Computed values

amorphous SiO2 surface bearing 4.1 OH groups per nm², reaction O-H* + Hf(MeCp)2Me(OMe) → O-Hf(MeCp)2Me* + MeOH (Hf(MeCp)2Me(OMe) = methoxo(methyl)bis(methylcyclopentadienyl)hafnium) at a full inhibitor layer of trimethoxy(propyl)silane (bound by Si(nPr)(OMe)3 + H* → SiC5H13O2* + CH4O; 2.8 per nm²), less one molecule per cell,, slab cell with a surface area of 1.45 nm² by rev-vdW-DF2//r2SCAN+rVV10 (remark: not checked against measurements; a spectator ligand has slipped on or left its metal; one patch of a glass that a learned potential made; the slab has a lower form) → reaction energy to the adsorbed products, relative to the separated reactants 0.03 eV
bilayer PtS2 stacked AbC AcB with one layer rotated in plane by 180°, out-of-plane pressure of 1 GPa, stacking labeled bottom to top, anions in uppercase by HSE06-D3(BJ) on r2SCAN+rVV10 geometries (remark: not checked against measurements) → electrostatic potential of the top vacuum region relative to the bottom one 115.7 mV
Ca-doped antipolar orthorhombic Pbca HfO2 with 3.12% Ca on the cation sites and 1.56% charge-compensating O vacancies on the O sites, in-plane lattice fixed to the polar phase's (001) plane at -1% biaxial strain, most stable orientation of this phase, one Hf31CaO63 special quasirandom structure by LDA (remark: not checked against measurements) → short lattice constant of the pseudocubic cell 4.931 Å, intermediate pseudocubic lattice parameter 5.048 Å, longest pseudocubic lattice constant 5.133 Å
Y2C3 (yttrium sesquicarbide) in I-43d, #220, r²SCAN geometry by HSE06 + Boltzmann transport with a constant mean free path (remark: the same calculation in r2SCAN missed its lab check) → apparent carrier density 1/(e·abs(⟨R_H⟩)) at 295 K 0.256 ×10²² cm⁻³, Hall mobility per nm of mean free path at 295 K 3.30 cm²/Vs
Rh2Si in Pnma, #62, Si-site vacancy by RPBE (remark: the same calculation in r2SCAN missed its lab check on diffusion in compounds; a lower path may exist) → migration energy along the b axis 2.72 eV, Q_b (formation plus migration), stoichiometric composition at 300 °C 4.06 eV, migration barrier along c 2.91 eV, activation energy for diffusion along c (formation + migration), stoichiometric crystal at 300 °C 4.26 eV
ZnO(11-20) with an amorphous Al2O3 overlayer, Al atom (bonded to 6 O at 1.82 to 2.25 Å; 2.6 Å into the amorphous Al2O3 from the interface) in a stack by HSE06 (remark: one small model of the interface) → IAO partial charge on Al in the ground state 1.26 e
gas-phase dissociation TaCl4(NMe2)⁺ → TaCl4⁺ + NMe2 by ωB97M-V//ωB97X-D3(BJ) (remark: not checked against measurements) → D(0 K) 1.85 eV
isolated neutral Re–Pb atom pair, ΔE = E_pair − ΣE_atom, lowest electronic state identified by scalar-relativistic ωB97M-V (remark: not checked against measurements; lacks spin-orbit coupling, which matters here) → interaction energy at a separation of 2 Å 3.662 eV, interaction energy at a separation of 2.2 Å 0.241 eV, interaction energy at a separation of 2.4 Å -1.016 eV
the gas-phase reaction GaMe3(AsH3) → GaMe3 + AsH3 by PBE0-D3(BJ) (remark: this method missed its lab check) → ΔH_diss(298 K) of the bond 25.0 kJ/mol, ΔrS(298 K, 1 bar) 135 J/(mol K)
gaseous ClF2, name: chlorine difluoride by ωB97X-D3(BJ) → zero point energy (ZPE) 0.089 eV
Σ59 (553)[1-10] symmetric tilt grain boundary in CsCl-type RhAl by r²SCAN → distance from the centre of the largest interstitial void to the nearest atomic nucleus 2.11 Å
gas-phase dissociation i-C3F7OCH3 → CH3OCFCF3 + CF3, parent molecule: heptafluoroisopropyl methyl ether by r2SCAN-D4//ωB97X-D3(BJ) (remark: not checked against measurements) → bond dissociation energy D_0 3.42 eV